Crystal; Functional; Remark; per-path rate constant for adatom hopping on the terrace at 25 °C [s⁻¹]; per-path rate constant for adatom hopping on the terrace at 100 °C [s⁻¹]; per-path rate constant for adatom hopping on the terrace at 250 °C [s⁻¹]; per-path rate constant for adatom hopping on the terrace at 400 °C [s⁻¹]
a single Bi adatom at a close-packed step of Nb(110); transition-state theory on RPBE with PBEsol's prefactor; "the same calculation in r2SCAN+rVV10 missed its lab check on barriers; the slab's magnetism may be an artefact"; 1.3e+08; 8.2e+08; 6.6e+09; 2.1e+10